Computed values

We ran r²SCAN on amorphous InGaZnO4 of low density (5.53 g/cm³) (remark: a learned potential made the glass) and found that its average coordination number of O is 3.43.